DFT results

We ran r2SCAN on intermetallic BaMgGa (Pnma) (remark: the magnetic order is undecided) and found that its magnetic moment is 0.1 μB per atom. When Tl2BrF (I4/mcm) is calculated with the Bethe-Salpeter equation (on r2SCAN's bands), the binding energy of the lowest singlet exciton by the Bethe-Salpeter equation is 0.283 eV, the height of the first bright exciton above the lowest singlet is 0.000 meV, the total oscillator strength of the first bright exciton is 0.34 per nm³ and the height of the lowest singlet exciton above the lowest triplet is 85.6 meV.